First-principles data

When a (001)-oriented surface of Re3HSe4 [P-1, no. 2] is calculated with r2SCAN+rVV10, the surface energy per unit area is 0.17 J/m².